Simulation summary

According to r2SCAN+rVV10, BaLuYSn2Se (I-4m2) has a heat of formation of -1.3 eV atom⁻¹.

At the the study of doping limits (r2SCAN, against HSE06's band edges) level, rhombohedral Sr3Be2O3Te2 (R32, #155) shows a p-type Fermi level limit above Ev of -0.14 eV and an n-type Fermi-level limit below EC of -0.67 eV.

According to DFT (r2SCAN), Zr4W3Re5 (Amm2) has a shear elastic modulus of 75 GPa and a Young's modulus (Y) of 204 GPa.

According to DFT (r2SCAN), MgCu2Si2 (I4/mmm) has a heat of formation of -0.1 eV atom⁻¹.